Simulation summary

Calculations on Ni8LiCu3 (space group P-3m1) with DFT (PBEsol) yield a bulk modulus of 186 GPa.